| compound | space group | method | result |
|---|---|---|---|
| HfTaVO6 | P4_2nm | r2SCAN+U shifted to the HSE06 gap | refractive index at 589 nm (E ⊥ c) 2.15; refractive index along the c axis at 589 nm 2.24 |
| YAlCO | P6_3mc | r2SCAN shifted to the HSE06 gap | calculated absorption onset energy minus bandgap 0.92 eV; photon energy hν at the 10 per micron onset of direct absorption 3.49 eV; direct contribution to the absorption coefficient at 589 nm 0.00 per μm; ideal solar cell efficiency for a 0.5 μm thick absorber with direct absorption only 2.0 % |